LDA predicts that In4AlGaAs2Sb4 [C222] (remark: doubtful: it includes the strain energy of another functional's geometry) has an energy of mixing from In2AlAsSb2 and In2GaAsSb2 in the F222 structure of -0.405 meV/atom.